Computed values

According to harmonic transition-state theory on rev-vdW-DF2, the reaction Mo((CH3)3CN)2Cl2* → Mo((CH3)3CN)Cl2* + (CH3)3CN* on Mo(110) precovered with 9.1 CO per nm² (lateral cell area: 1.75 nm²) (remark: this method missed its lab check on clean surfaces' barriers; the surface itself rearranges; the layer rearranges into a higher form than its reference, and a lower one may exist; it may split as it lands; a ligand has nearly left the adsorbed molecule; the barrier may be far too high, as the path may not begin at the reactant's lowest pose; only an estimate, as no saddle converged; may be too fast, as any rise to the separated fragments isn't counted) has a lg(k$_{fwd}$/s⁻¹) at 200 °C of -2.1, a lg(k$_{fwd}$/s⁻¹) at 300 °C of 0.8 and a lg(k$_{fwd}$/s⁻¹) at 400 °C of 2.8.
At the harmonic transition-state theory on r²SCAN+rVV10//rev-vdW-DF2 level, CH$_2$CHCCH* dissociation to CHCHCCH* and H* on Mo/Si-terminated t-MoSi$_2$(110) (remark: the same calculation in rev-vdW-DF2 missed its lab check on barriers) shows a lg(k$_{fwd}$/s⁻¹) at 200 °C of 7.7, a lg(k$_{fwd}$/s⁻¹) at 300 °C of 8.7, a lg(k$_{fwd}$/s⁻¹) at 400 °C of 9.5, a log10 of the site-normalized backward rate constant in s⁻¹ at unit coverages, 300 °C of 8.3 and a log10 of the reactive sticking coefficient at 300 °C of 0.0.
According to harmonic transition-state theory on r²SCAN+rVV10//rev-vdW-DF2, the reaction TiCpCl3* → Ti(cyclo[CCHCHCHCH])Cl3* + H* on Al-terminated Al3Ti(110) precovered with 7.1 CH3 per nm² (lateral cell area: 1.4 nm²) (remark: the same calculation in rev-vdW-DF2 missed its lab check on clean surfaces' barriers; an adsorbed state may be short-lived; the layer has a lower arrangement that the search missed; the search may have missed a lower arrangement of the layer; the layer is metastable; may be too fast, as any rise to the separated fragments isn't counted) has a lg(k$_{fwd}$/s⁻¹) at 200 °C of -8.1, a lg(k$_{fwd}$/s⁻¹) at 300 °C of -4.5 and a lg(k$_{fwd}$/s⁻¹) at 400 °C of -2.0.
According to harmonic transition-state theory on optB88-vdW//rev-vdW-DF2, the reaction IrCl(CO)3* → Ir(CO)3* + Cl* on Al/Ir-terminated IrAl(110) precovered with 5.9 CH3 per nm² (1.02 nm² cell) (remark: the same calculation in rev-vdW-DF2 missed its lab check on clean surfaces' barriers; the saddle has no imaginary mode on a rigid slab; may be too fast, as any rise to the separated fragments isn't counted) has a lg(k$_{fwd}$/s⁻¹) at 200 °C of 9.4, a lg(k$_{fwd}$/s⁻¹) at 300 °C of 9.9, a lg(k$_{fwd}$/s⁻¹) at 400 °C of 10.3 and a log10 of the reactive sticking coefficient at 300 °C, neglecting site blocking by the layer of 0.0.
According to harmonic transition-state theory on r²SCAN+rVV10//rev-vdW-DF2, Ta(CH$_3$)$_3$Cl$_2$* → Ta(CH$_3$)$_2$Cl$_2$* + CH$_3$* on Al-terminated Al$_3$Ta(110) with 5.0 C$_2$H$_5$ nm⁻² preadsorbed (lateral cell area: 1.4 nm²) (remark: the same calculation in rev-vdW-DF2 missed its lab check on clean surfaces' barriers; the barrier may be too high, as the path starts above the reactants' lowest state; a lower path may have been missed; may be too fast, as any rise to the separated fragments isn't counted; DFT didn't follow the whole path) has a lg(k$_{fwd}$/s⁻¹) at 200 °C of -4.1, a lg(k$_{fwd}$/s⁻¹) at 300 °C of -1.4, a lg(k$_{fwd}$/s⁻¹) at 400 °C of 0.6 and a log10 of the reactive sticking coefficient at 300 °C, neglecting site blocking by the layer of -14.8.
According to harmonic transition-state theory on optB88-vdW//rev-vdW-DF2, decomposition of adsorbed CH$_3$OH to adsorbed CH$_3$ and adsorbed OH on the Ir(100) surface (remark: the same calculation in rev-vdW-DF2 missed its lab check on barriers) has a lg(k$_{fwd}$/s⁻¹) at 200 °C of -1.9, a lg(k$_{fwd}$/s⁻¹) at 300 °C of 0.8, a lg(k$_{fwd}$/s⁻¹) at 400 °C of 2.7, a log10 of the site-normalized backward rate constant in s⁻¹ at unit coverages, 300 °C of -4.5 and a log10 of the reactive sticking coefficient at 300 °C of -9.0.
According to harmonic transition-state theory on r²SCAN+rVV10//rev-vdW-DF2, the dissociation of adsorbed Al(N(CH$_3$)$_2$)3Cl into adsorbed Al(N(CH$_3$)$_2$)3 and adsorbed Cl on Al/Cu-terminated η2-CuAl(001), indexed with b < c < a (remark: the same calculation in rev-vdW-DF2 missed its lab check on barriers) has a lg(k$_{fwd}$/s⁻¹) at 200 °C of 0.6, a lg(k$_{fwd}$/s⁻¹) at 300 °C of 3.0, a lg(k$_{fwd}$/s⁻¹) at 400 °C of 4.6 and a log10 of the site-normalized backward rate constant in s⁻¹ at unit coverages, 300 °C of 3.2.
According to harmonic transition-state theory on r²SCAN+rVV10//rev-vdW-DF2, CH$_3$CCHC(CH$_3$)O* → CH$_3$CCHCCH$_3$* + O* on Co/Si-terminated CoSi$_2$(110) (remark: the same calculation in rev-vdW-DF2 missed its lab check on barriers) has a lg(k$_{fwd}$/s⁻¹) at 200 °C of 6.1, a lg(k$_{fwd}$/s⁻¹) at 300 °C of 7.3, a lg(k$_{fwd}$/s⁻¹) at 400 °C of 8.1 and a log10 of the site-normalized backward rate constant in s⁻¹ at unit coverages, 300 °C of -7.6.
According to harmonic transition-state theory on optB88-vdW//rev-vdW-DF2, the reaction NiCl2* + SiI3* → NiCl* + SiClI3* on Ni/Si-terminated NiSi(010) (axes b < a < c) (remark: the same calculation in rev-vdW-DF2 missed its lab check on barriers; an adsorbate has partly split; a reactant or product has no intact minimum; further bonds break past the saddle) has a log10 of the forward rate constant in s⁻¹ at 200 °C, per site at unit coverages of 10.2, a log10 of the forward rate constant in s⁻¹ at 300 °C, per site at unit coverages of 10.6 and a log10 of the forward rate constant in s⁻¹ at 400 °C, per site at unit coverages of 10.9.
At the harmonic transition-state theory on r²SCAN+rVV10//rev-vdW-DF2 level, the reaction CH3C* → CH3* + C* on Rh(100) (remark: the same calculation in rev-vdW-DF2 missed its lab check on barriers) shows a lg(k$_{fwd}$/s⁻¹) at 200 °C of 1.2, a lg(k$_{fwd}$/s⁻¹) at 300 °C of 3.3, a lg(k$_{fwd}$/s⁻¹) at 400 °C of 4.8 and a log10 of the site-normalized backward rate constant in s⁻¹ at unit coverages, 300 °C of 2.8.
At the harmonic transition-state theory on optB88-vdW//rev-vdW-DF2 level, the bond-breaking step Al(C$_2$H$_5$)$_3$* → Al(C$_2$H$_5$)$_2$* + C$_2$H$_5$* on the Al/Cu-terminated (101) slab of θ-CuAl$_2$ (remark: the same calculation in rev-vdW-DF2 missed its lab check on barriers; it probably has a faster way to split; no saddle, as the path falls straight to the products) shows a lg(k$_{fwd}$/s⁻¹) at 200 °C of 11.0, a lg(k$_{fwd}$/s⁻¹) at 300 °C of 11.2, a lg(k$_{fwd}$/s⁻¹) at 400 °C of 11.3, a log10 of the site-normalized backward rate constant in s⁻¹ at unit coverages, 300 °C of 7.5 and a log10 of the reactive sticking coefficient at 300 °C of 0.0.
At the harmonic transition-state theory on optB88-vdW//rev-vdW-DF2 level, the reaction H2* → 2 H* on Al-terminated γ-TiAl(110) precovered with 8.8 H per nm² (lateral cell area: 1.37 nm²) (remark: the same calculation in rev-vdW-DF2 missed its lab check on clean surfaces' barriers) shows a lg(k$_{fwd}$/s⁻¹) at 200 °C of 0.6, a lg(k$_{fwd}$/s⁻¹) at 300 °C of 2.2, a lg(k$_{fwd}$/s⁻¹) at 400 °C of 3.3, a log10 of the site-normalized backward rate constant in s⁻¹ at unit coverages, 300 °C of 2.5 and a log10 of the reactive sticking coefficient at 300 °C, neglecting site blocking by the layer of -8.8.